With r²SCAN with HSE06 band edges, we obtain for the Cd_Ta defect in Ta3N5 (tantalum(V) nitride) [Cmcm] (occupying 8f with 6 N neighbours at an average 2.09 Å) a transition level ε(+3/0) measured from the VBM of 0.99 eV and a transition level ε(+3/0) measured down from the CBM of 1.28 eV.
With HSE06 hybrid DFT, we obtain for the Cd_Ga defect in beta-gallium oxide (most favourable atomic arrangement for each defect charge) (remark: not checked against measurements) a transition level ε(+1/0) measured from the VBM of 0.56 eV, a pressure coefficient of the energy separation from the VBM up to the (+1/0) level of 9 meV/GPa and a pressure coefficient of the (+1/0) transition level relative to the conduction band, as depth below the CBM of 38 meV/GPa.